- zircon-type HfSiO<sub>4</sub>, V<sub>O</sub>-H<sub>i</sub> pair, charge +1, Cs symmetry, local vibrational mode: the highest of 2, mainly a stretch of Si-H: HSE06 at r2SCAN's lattice (remark: the H fills the vacancy; rough, as the stretch pulls hard on its neighbours) harmonic frequency ω 2050 cm⁻¹
- dissociation of adsorbed CH<sub>3</sub>CH<sub>2</sub>OH into adsorbed CH<sub>2</sub>CH<sub>2</sub>OH and H on CO-precovered Rh(111) (9.9 CO per nm²), supercell area of 1.01 nm²: harmonic transition-state theory on r2SCAN+rVV10//rev-vdW-DF2 (remark: the same calculation in rev-vdW-DF2 missed its lab check on clean surfaces' barriers; the slab's lower magnetic state isn't used) log10 k<sub>fwd</sub> (s⁻¹) at 200 °C 4.4, log10 k<sub>fwd</sub> (s⁻¹) at 300 °C 5.8, log10 k<sub>fwd</sub> (s⁻¹) at 400 °C 6.8, log10 of the reverse rate constant in s⁻¹ at 300 °C, per site at unit coverages 9.0
- a-In–Ga–Zn–O with cation ratio In:Ga:Zn = 1:1:2, O atom (bonded to 2 In and 1 Zn at 1.91 to 2.07 Å), melt-quench model no. 6, without defects: LAK on r2SCAN geometries (remark: such values missed their lab check; a learned potential made the glass) C_Q (e²qQ/h) of ¹⁷O 2.99 MHz
- gas-phase reaction Sr(OEt)2 → Sr(OEt) + OEt: a collision-limit estimate on r2SCAN-D4//PBE0-D3(BJ) (remark: not checked against measurements) log10 of the upper limit to the high-pressure-limit rate constant (s⁻¹) at 200 °C -21.5, log10 of the upper limit to the high-pressure-limit rate constant (s⁻¹) at 300 °C -14.5, log10 of the upper limit to the high-pressure-limit rate constant (s⁻¹) at 400 °C -9.6
- 4H-SiC [P63mc], interstitial B, 4H polytype, charge 0, spin 1/2, about Cs symmetry, nucleus: C with 1 B at 1.39 Å and 2 Si at 1.77 Å, with the most spin: HSE06 (remark: this charge is never the stable one) A<sub>iso</sub>(¹³C) 61.4 MHz, b(¹³C) (where A∥ = a + 2b) 44.4 MHz, net spin within the atom's Voronoi cell 0.459 electrons, PAW-sphere s spin population of the atom 0.017 electrons, net p-electron spin within the atom's projector augmented-wave sphere 0.246 electrons
- Si(100)(2×1) with two F atoms per dimer (one on each Si), etch step (*Si)2(*SiF)Si• + FNO(g) → (*Si)2(*SiF)SiF + NO(g) (the dangling bond taking F from FNO), cell area 1.18 nm²: RPBE//r2SCAN+rVV10 (remark: r2SCAN+rVV10 missed its lab check on barriers; no saddle was found; other bonds change too; semilocal DFT tends to lower or remove radicals' barriers) overall activation energy (maximum energy rise from any state to any later state, desorption included) 0.30 eV
- TaN [P-6m2], He migration by the interstitial mechanism, at the highest saddle for diffusion along [001], He next to 3 Ta and 3 N: r2SCAN (remark: rough, from a coarse k-mesh) Ω<sub>rel</sub> 4.5 Å³
- TiSi<sub>2</sub>(001) (Strukturbericht C54, clean surface), surface Ti atom (bonded to H and 8 Si, and to C and Al of the adsorbate; 0.1 Å above the adsorbate-free surface's top heavy atom) beside intact adsorbed AlMe2(OiPr), adsorbate coverage of 0.64 per nm²: r2SCAN ΔSCF on r2SCAN+rVV10 geometries (remark: its lab check passed, but had no case like this; the thin slab distorts; the surface is metastable, as it has a lower form; a bond of the surface opens) Ti 2p3/2 core-level shift with respect to the substrate line 0.69 eV, initial-state component of the Ti 2p3/2 binding energy shift with respect to the substrate line 1.11 eV, final-state term of ΔE<sub>B</sub>(Ti 2p3/2) relative to the substrate peak -0.42 eV
- α-quartz SiO<sub>2</sub> [P3<sub>2</sub>21], Zr<sub>Si</sub>-O<sub>i</sub> pair, charge +2, spin 1, about C1 symmetry, nucleus: O with 1 O at 1.22 Å and 1 Si at 1.91 Å, 1.22 Å from the atom with the most spin: HSE06 net p-electron spin within the atom's projector augmented-wave sphere 0.578 electrons
- bare Ir(111), surface Ir atom (bonded to 9 Ir, and to 2 C of the adsorbate; 0.2 Å above the adsorbate-free surface's top heavy atom) beside intact adsorbed acetylacetone (enol), coverage 0.98 per nm²: r2SCAN on r2SCAN+rVV10 geometries Bader charge on Ir in the ground state 0.04 e, Bader charge on Ir in the core-hole state, including the charge of the hole -0.12 e
- isolated Au adatom at the B-type step (triangular microfacet) on Cu(111): transition-state theory on PBEsol with r2SCAN+rVV10's prefactor (remark: the same calculation in r2SCAN+rVV10 missed its lab check on barriers; the prefactor is assumed, and may be tenfold off) single-path rate of adatom descent at the step via atomic exchange at 25 °C 3.6e+08 s⁻¹, single-path rate of adatom descent at the step via atomic exchange at 100 °C 1.8e+09 s⁻¹, single-path rate of adatom descent at the step via atomic exchange at 250 °C 1.2e+10 s⁻¹, single-path rate of adatom descent at the step via atomic exchange at 400 °C 3.2e+10 s⁻¹
- reaction [In(OH)<sub>3</sub>(H<sub>2</sub>O)<sub>3</sub>] (octahedral, singlet) → [In(OH)<sub>3</sub>(H<sub>2</sub>O)<sub>2</sub>] (trigonal bipyramidal, singlet) in water, balanced with H2O(l): ωB97M-V/SMD//B3LYP-D4 with no outer waters (remark: not checked against measurements) ΔG⦵ at 25 °C -3.4 kJ/mol
- third transition state in the aqueous cleavage of the Si-N bond of SiF3-NHSiH3 (a cluster model of silicon nitride) by F⁻ with NH4⁺, 3 further explicit waters, etchant at 1 mol/L, its parts already together, associative path; at this point: H transfer: ωB97M-V/SMD//B3LYP-D4 bond order (Wiberg) of the Si–N linkage to the departing fragment 0.54, intrinsic atomic orbital (IAO) charge on the Si center 1.96 e, q<sub>IAO</sub>(leaving N) -1.07 e
- gas-phase reaction cyclo[CH(CH3)CH2CH2CH2CH2CH2] → cyclo[CH2CH2CH2CH2CH2CH] + CH3: r2SCAN+rVV10//PBE0-D3(BJ) heat of reaction, ΔH, at 298 K 335.3 kJ/mol
- molybdenum (110) surface, bare before adsorption, with 10.7 × 10¹⁴ S atoms/cm² adsorbed, reaction 1/2 S2(g) → S(surface), 0.84 nm² supercell: RPBE//r2SCAN+rVV10 (remark: r2SCAN+rVV10 missed its lab check) avg. reaction energy, zero to current coverage -2.52 eV, mean differential reaction energy over the coverage step from 7.2 per nm² to this coverage -1.33 eV
- the aqueous cleavage of the Zn-O bond of Zn(OH)(H2O)2-OIn(OH)2(H2O) (a cluster model of an oxide of In, Ga, Zn or Sn, such as IGZO or ITO) by H2O2 (keeping its O-O bond), 3 further explicit waters, etchant at 1 mol/L, a path on which the metal first binds the new group: ωB97M-V/C-PCM//B3LYP-D4 (remark: this method missed its lab check; the change with temperature is unreliable; the metal has fewer neighbors than in many solids, so may react far more easily than its film; the metal may hold too few waters; ωB97M-V's barriers on metals are below measured ones; forms with a further bridge, which can be much lower, were left out) decadic logarithm of the Eyring–Polanyi rate per bond in s⁻¹ at 80 °C with etchant at 1 mol dm⁻³ 7.5